A neutral vacancy on the Zn sublattice (site 3 of 3) in tetragonal ordered LaZn2Sn0.5Ge1.5 in P-4m2 (30-atom supercell, referenced to the pure elements) was studied in PET-OMat-S (machine-learned potential), where its defect formation energy equals -0.3 eV.

A neutral vacancy on the Ni sublattice (10-fold site) in monoclinic LaNb2Ni9 in C2/m (36-atom supercell, referenced to the pure elements) was studied in hybrid DFT (HSE06) (remark: doubtful: it includes the strain energy of another functional's geometry), where its defect formation energy equals 1.4 eV.

Within DFT-PBEsol, a neutral C vacancy in HfZrC in P3m1 (27-atom cell, from the pure elements) is found to have a defect formation energy of 2.6 eV.

Neutral antisite Co on the Ag sublattice (site 2 of 2) in monoclinic Co3Ag2Cu3 in Cm (24-atom supercell, referenced to the pure elements) was studied in DFT (r2SCAN) (remark: doubtful: it includes the strain energy of another functional's geometry), where its defect formation energy equals -0.6 eV.

Within DFT-PBEsol, a neutral Cu vacancy in MnCu3Te4 in P-43m (32-atom cell, from the pure elements) is found to have a defect formation energy of 0.6 eV.

Within DFT (r2SCAN), a neutral O vacancy (next to 2 Nb) in K3TiNb2O9 in P-3m1 (30-atom cell, from the pure elements) is found to have a defect formation energy of -0.1 eV.

Within DFT-PBEsol, a neutral vacancy on the Ni sublattice (next to 4 Co, 6 Fe and 2 Ni) in monoclinic Fe4Co3Ni3 in Pm (40-atom supercell, referenced to the pure elements) (remark: doubtful) is found to have a defect formation energy of 2.1 eV.

Within hybrid DFT (HSE06), a neutral vacancy on the Ba sublattice (13-fold site) in rhombohedral Ba4Ag2Ga in R-3m (28-atom supercell, referenced to the pure elements) (remark: doubtful: it includes the strain energy of another functional's geometry) is found to have a defect formation energy of 1.8 eV.

A neutral vacancy on the Mo sublattice in tetragonal Mo2CrPtN in P4/mmm (30-atom supercell, referenced to the pure elements) was studied in SevenNet-0 (machine-learned potential), where its defect formation energy equals 1.3 eV.

A neutral vacancy on the Al sublattice (next to 4 N) in monoclinic Ga4Al4N5As3 in Cm (32-atom supercell, referenced to the pure elements) was studied in DFT-PBEsol (remark: doubtful: a label or description may not fit the structure that was computed), where its defect formation energy equals 0.5 eV.

A neutral Al vacancy in In2Al2NAs3 in Amm2 (32-atom cell, from the pure elements) was studied in DFT (r2SCAN), where its defect formation energy equals 3.6 eV.

Within DFT (r2SCAN), neutral antisite Al on the Ga sublattice (next to 2 As and 2 P) in monoclinic Ga4Al2P3As3 in Pm (24-atom supercell, referenced to the pure elements) is found to have a defect formation energy of -0.4 eV.

Neutral antisite Pt on the Ti sublattice (6-fold site) in hexagonal Ti6PtGe2 in P-62m (27-atom supercell, referenced to the pure elements) was studied in DFT-PBEsol, where its defect formation energy equals -0.3 eV.

Neutral antisite Nb on the Zr sublattice in hexagonal ZrNb2N3 in P-6m2 (48-atom supercell, referenced to the pure elements) was studied in optB88-vdW (remark: doubtful: it includes the strain energy of another functional's geometry), where its defect formation energy equals 1.1 eV.

A neutral vacancy on the Al sublattice (site 2 of 2) in monoclinic BaAl4O7 in C2/c (48-atom supercell, referenced to the pure elements) was studied in BEEF-vdW (remark: doubtful: it includes the strain energy of another functional's geometry), where its defect formation energy equals 12.7 eV.

A neutral vacancy on the Hf sublattice (site 2 of 2) in monoclinic MgHf4S8 in C2/m (26-atom supercell, referenced to the pure elements) was studied in DFT (r2SCAN), where its defect formation energy equals 3.1 eV.